{"formula": "tetragonal P42/nmc Hf₀.₅Zr₀.₅O₂ co-doped with Sc on 3.12% of cation sites and H on 1.56% of anion sites", "case": "zero stress, one Zr₁₆Hf₁₅ScO₆₃H special quasirandom structure (SQS)", "xc": "r²SCAN+rVV10", "mean qB(Sc) [e]": 2.11, "mean qB(Hf) [e]": 2.74, "mean qB(Zr) [e]": 2.69, "mean qB(O) [e]": -1.36, "mean qB(H) [e]": -0.64}
{"formula": "(Sc, V):HfO₂, antipolar orthorhombic Pbca, Sc/(all cations) = 3.12%, V/(all cations) = 3.12%", "case": "zero stress, one Hf₃₀ScVO₆₄ special quasirandom structure (SQS)", "xc": "r²SCAN+rVV10", "mean qB(Sc) [e]": 2.14, "mean qB(Hf) [e]": 2.73, "mean qB(V) [e]": 2.34, "mean qB(O) [e]": -1.35}
{"formula": "Sc/V co-substituted Pca2₁ Hf₀.₅Zr₀.₅O₂ (Sc on 9.38% of cation sites, V on 9.38% of cation sites)", "case": "zero stress, one Hf₁₃Zr₁₃Sc₃V₃O₆₄ special quasirandom structure (SQS)", "xc": "r²SCAN+rVV10", "mean qB(Sc) [e]": 2.13, "mean qB(Hf) [e]": 2.72, "mean qB(Zr) [e]": 2.69, "mean qB(V) [e]": 2.35, "mean qB(O) [e]": -1.31}
{"formula": "HfO₂:Sc (Pca2₁, 12.5% cation-site substitution, 3.12% of O sites vacant for charge balance)", "case": "Hf₂₈Sc₄O₆₂ SQS supercell, one configuration, matched to the polar phase's (111) plane at +2% biaxial strain, own lowest-energy orientation", "xc": "r²SCAN+rVV10", "mean qB(Sc) [e]": 2.13, "mean qB(Hf) [e]": 2.72, "mean qB(O) [e]": -1.37}